Simulation summary

Calculations on cadmium-site copper in ordered Mg0.5Cd0.5Se0.75Te0.25 (C2) (1-in-8 replacement) with ωB97X yield a calculated gap between the highest occupied and lowest unoccupied levels of 4.970 eV, a total spin magnetic moment of the cell of 1 μ_B and a max. atomic spin moment ms of 0.382 μ_B.
With DFT-PBEsol, we obtain for neutral antisite cobalt on the platinum sublattice (next to 4 Co, 1 Cu and 7 Pt) in CoCu2Pt3 (Pmm2) (36-site supercell) an electronic density of states near the Fermi level (within about 0.4 eV) of 1.008 states/eV per atom, a spin polarization ratio near the Fermi energy of -35.79 %, a total spin magnetic moment of the cell of 15.3 μ_B and a max. atomic spin moment ms of 1.904 μ_B.
Calculations on neutral antisite platinum on the vanadium sublattice in a sheet of PtTe6V2 (27-site supercell) with DFT-r2SCAN yield a z_max − z_min of the atomic positions of 3.780 Å, a mean radial shift ⟨Δr⟩ of the defect's first neighbours (negative if inward) of -0.029 Å and a maximum change in position of a host atom of 0.189 Å.
With DFT-r2SCAN, we obtain for a neutral manganese self-interstitial in BaMnO8S2 (R-3) (36-site supercell) a max. atomic spin moment ms of 4.444 μ_B.